Simulation summary

m-hafnium dioxide, W–Sn complex (W_Hf–Sn_Hf), charge 0, spin 1, about C1 symmetry, nucleus: Hf with 7 O at 2.05 to 2.24 Å, 3.56 Å from the atom with the most spin, mean of 2 alike / HSE06 / net spin on the atom (in its Voronoi cell): 0.003 electrons / net d spin on the atom (in its PAW sphere): 0.002 electrons